First-principles data

Within AM05, Ni5PdFeMn (space group Amm2, orthorhombic) (-3.6% uniaxial strain along [010]) is found to have a density of states N(E) averaged over approximately EF ± 0.2 eV of 0.757 states/eV per atom, a spin polarization near EF of -42.36 % and a largest single-site spin moment (m_max) of 3.272 Bohr magnetons.
BaTe3 (space group P-421m) was studied in DFT (PBEsol) (remark: without LO-TO splitting), where its maximum zone-center phonon frequency (no LO-TO splitting) equals 145 cm⁻¹.
ordered MoSe0.5Te1.5 (space group P3m1, trigonal) was studied in rev-vdW-DF2, where its E_form equals -0.34 eV atom⁻¹.
A nanosheet of Sb2SeTe2 (+1% uniaxial strain along a shortest lattice vector) was studied in DFT (PBE), where its CBM depth below vacuum equals 4.47 eV.